Q: What does r2SCAN+D3(BJ) give for C₁₆H₁₀HgN₄S₄ (C2) (biaxially strained by -1.6% in the (001) plane)?
A: The total energy per atom referenced to zero strain is 0.514 meV per atom and the average in-plane stress (tensile positive) is -0.447 GPa.

Q: What does r2SCAN+D3(BJ) give for Sb₂AsS₂ (C2/m) (biaxially strained by +3% in the (100) plane)?
A: The total energy per atom referenced to zero strain is 10.43 meV per atom and the average in-plane stress (tensile positive) is 2.222 GPa.

Q: What does DFT (PBEsol) give for Sn₄GeTe₅ (I4/mmm) (+3% axial strain along [001] at fixed cross-section)?
A: The total energy per atom referenced to zero strain is 9.992 meV per atom and the uniaxial stress (tension positive) is 3.376 GPa.

Task: estimate the SevenNet-l3i5 (machine-learned potential) result for SnTiBa₂O₆ (P4/mmm) (+1.8% shear deformation between [001] and [110]).
Answer: total energy per atom referenced to zero strain 1.416 meV per atom and σ_shear 1.817 GPa

Q: What does EAM (force field) give for Ni₁₂PtFeCo₄ (P1̄) (+2% axial strain along [100] at fixed cross-section)?
A: The total energy per atom referenced to zero strain is 4.046 meV per atom and the uniaxial stress (tension positive) is 5.672 GPa.

Task: estimate the PET-OMat-S (machine-learned potential) result for CdZn4Se4Te (R3m) (-1% biaxial strain in the (0001) plane).
Answer: total energy per atom referenced to zero strain 1.485 meV per atom and average in-plane stress (tensile positive) -0.922 GPa

Q: What does PET-OMAD-S (machine-learned potential) give for Pb₅STe₂Se₂ (Imm2) (+0.5% [010] uniaxial strain)?
A: The total energy per atom referenced to zero strain is 0.268 meV per atom and the uniaxial stress (tension positive) is 0.569 GPa.

Task: estimate the rev-vdW-DF2 result for W₃TaSe₈ (Pmm2) (biaxially strained by -0.8% in the (010) plane).
Answer: total energy per atom referenced to zero strain 1.851 meV per atom and average in-plane stress (tensile positive) -1.764 GPa

Q: What does PET-OMat-S (machine-learned potential) give for silver aluminum disulfide (P3m1) (+4.5% shear deformation between [11̄00] and [0001])?
A: The total energy per atom referenced to zero strain is 2.147 meV per atom and the σ_shear is 0.873 GPa.

Task: estimate the mBEEF result for PtPd₄Mg₅ (P4/mmm) (+3.38% shear deformation between [100] and [001]).
Answer: total energy per atom referenced to zero strain 4.441 meV per atom and σ_shear 2.728 GPa

Q: What does MACE-MPA-0 (machine-learned potential) give for Co3RuNi4Si4 (P-1) (+1% biaxial strain in the (100) plane)?
A: The total energy per atom referenced to zero strain is 2.197 meV per atom and the average in-plane stress (tensile positive) is 3.106 GPa.

Q: What does rigid-ion Morse (force field) give for lithia (Pnma) (+3% biaxial strain parallel to (100), zero out-of-plane strain)?
A: The total energy per atom referenced to zero strain is 8.869 meV per atom and the average in-plane stress (tensile positive) is 5.424 GPa.

Task: estimate the PET-OMat-S (machine-learned potential) result for cubic trihafnium tetranitride (I4̄3d) (-2.4% [111] uniaxial strain).
Answer: total energy per atom referenced to zero strain 5.986 meV per atom and uniaxial stress (tension positive) -7.479 GPa

Q: What does hybrid DFT (HSE06) give for zircon-type scandium orthovanadate (+3% biaxial strain parallel to (110), zero out-of-plane strain) (remark: doubtful: two programs disagree under PBEsol)?
A: The total energy per atom referenced to zero strain is 22.29 meV per atom.

Task: estimate the PET-OMat-S (machine-learned potential) result for VNb5Sn2 (P-4m2) (+1.6% biaxial strain in the (100) plane).
Answer: total energy per atom referenced to zero strain 5.479 meV per atom and average in-plane stress (tensile positive) 3.212 GPa

Q: What does PET-OMat-S (machine-learned potential) give for CaTiIrAl (P4/nmm) (-1.5% biaxial strain in the (110) plane, other dimensions held)?
A: The total energy per atom referenced to zero strain is 5.843 meV per atom and the average in-plane stress (tensile positive) is -3.701 GPa.

Q: What does r2SCAN+rVV10 give for MoTiW₂S₈ (P3m1) (biaxially strained by -0.8% in the (0001) plane)?
A: The total energy per atom referenced to zero strain is 2.238 meV per atom and the average in-plane stress (tensile positive) is -2.301 GPa.

Task: estimate the Stillinger-Weber (force field) result for Zn₅Cd₃Se₄Te₄ (R3m) (-2.25% axial strain along [0001] at fixed cross-section).
Answer: total energy per atom referenced to zero strain 4.283 meV per atom and uniaxial stress (tension positive) -2.271 GPa

Q: What does DFT (PBEsol) give for monoclinic TaBiBa₂O₆ (-4.5% [010] uniaxial strain)?
A: The total energy per atom referenced to zero strain is 16.14 meV per atom and the uniaxial stress (tension positive) is -7.312 GPa.

Q: What does MACE-MPA-0 (machine-learned potential) give for Al₃PtTi₂ (P6₃/mmc) (biaxially strained by +2% in the (0001) plane)?
A: The total energy per atom referenced to zero strain is 7.384 meV per atom and the average in-plane stress (tensile positive) is 3.672 GPa.

Q: What does DFT (r2SCAN) give for CaIrO3 (P6322) (+1.5% biaxial strain in the (0001) plane) (remark: doubtful)?
A: The total energy per atom referenced to zero strain is 3.644 meV per atom.

Task: estimate the DFT (PBEsol) result for tetragonal SrHfO3 (I4/mcm) (+0.75% uniaxial strain along [110]).
Answer: total energy per atom referenced to zero strain 0.577 meV per atom and uniaxial stress (tension positive) 2.042 GPa

Q: What does SevenNet-0 (machine-learned potential) give for CrCo3 (I4/mmm) (+1% biaxial strain in the (001) plane)?
A: The total energy per atom referenced to zero strain is 0.680 meV per atom and the average in-plane stress (tensile positive) is 0.991 GPa.

Q: What does DFT (r2SCAN) give for Na₆Cs₃SbAs₂O₁₂ (I222) (+4.5% shear deformation between [010] and [001])?
A: The total energy per atom referenced to zero strain is 1.726 meV per atom and the σ_shear is 0.712 GPa.